Computed values

Hf$_{0.5}$Zr$_{0.5}$O$_{2}$:Mg (Pca2₁, 3.12% cation-site substitution, 1.56% of O sites vacant for charge balance), in-plane lattice fixed to the polar phase's (001) plane at -1% biaxial strain, most stable orientation of this phase, one Zr$_{16}$Hf$_{15}$MgO$_{63}$ special quasirandom structure by r2SCAN+rVV10 => average effective coordination number of Mg 5.6, average bond length of Mg 2.102 angstrom, average effective coordination number of Hf 6.7, average bond length of Hf 2.120 angstrom, average effective coordination number of Zr 6.7, average bond length of Zr 2.135 angstrom